Simulation summary

compound, symmetry, case, functional, result
PrAuSn, #186, at the lattice parameters of PrAuGe, PBEsol+U, calculated band gap 0.0 eV
Zn₇Se₃Te₄, #160, -, DFT (PBEsol), electron effective mass 0.08 m_e